{"compound": "sodium lanthanum titanate (NaLaTi₂O₆)", "space_group": "Fm-3m, cubic", "method": "GGA-PBE", "formation energy [eV per atom]": -3.0}
{"compound": "Hf₃Ta₂Nb₂N₇", "space_group": "R3m, rhombohedral", "method": "PET-OMAD-S (machine-learned potential)", "formation energy [eV per atom]": -1.5}
{"compound": "Ti₃Ni₅", "space_group": "Im-3m, cubic", "method": "r2SCAN meta-GGA", "remark": "doubtful: it includes the strain energy of another functional's geometry", "formation energy [eV per atom]": -0.3}
{"compound": "ordered Hf₀.₅Ti₀.₅C", "space_group": "Pmmn, orthorhombic", "method": "SCAN", "remark": "doubtful: it includes the strain energy of another functional's geometry", "formation energy [eV per atom]": -1.0}
{"compound": "La3BiAl2O9", "space_group": "P4/mmm", "method": "RPBE", "remark": "doubtful: it includes the strain energy of another functional's geometry", "formation energy [eV per atom]": -2.4}
{"compound": "InB4As5", "space_group": "R3m", "method": "PET-OMat-S (machine-learned potential)", "remark": "doubtful: it includes the strain energy of another functional's geometry", "formation energy [eV per atom]": 0.1}
{"compound": "TiMo", "space_group": "Pm-3m", "method": "optB88-vdW", "formation energy [eV per atom]": -0.1}
{"compound": "Pb₃Ge₃WO₁₂", "space_group": "R3, rhombohedral", "method": "DFT-LDA", "remark": "doubtful: it includes the strain energy of another functional's geometry", "formation energy [eV per atom]": -1.8}
{"compound": "HfNbRe₂", "space_group": "C2/m, monoclinic", "method": "DFT-LDA", "remark": "doubtful: it includes the strain energy of another functional's geometry", "formation energy [eV per atom]": -0.1}
{"compound": "magnesium silicon nitride (MgSiN₂)", "space_group": "P-6m2, hexagonal", "method": "PET-MAD-S 1.6 (machine-learned potential)", "formation energy [eV per atom]": 0.4}
{"compound": "SnPbSi₂O₈", "space_group": "Imm2, orthorhombic", "method": "GGA-PBE", "remark": "doubtful: it includes the strain energy of another functional's geometry", "formation energy [eV per atom]": -1.8}
{"compound": "ordered K₀.₅Na₀.₅F", "space_group": "R-3m, rhombohedral", "method": "GGA-PBEsol", "formation energy [eV per atom]": -2.7}
{"compound": "AlMoCo₄", "space_group": "F-43m, cubic", "method": "PET-OMat-S (machine-learned potential)", "formation energy [eV per atom]": -0.1}
{"compound": "MnCoPtNi", "space_group": "Pmmm, orthorhombic", "method": "GGA-PBEsol", "formation energy [eV per atom]": -0.1}
{"compound": "anatase titanium(IV) oxide", "space_group": "I4₁/amd, tetragonal", "method": "vdW-DF-cx", "formation energy [eV per atom]": -3.3, "experiment": "formation enthalpy = -3.252 eV/atom (anatase, 298 K)"}
{"compound": "Re3P2S3", "space_group": "P-62m", "method": "r2SCAN meta-GGA", "remark": "doubtful: it includes the strain energy of another functional's geometry", "formation energy [eV per atom]": 0.1}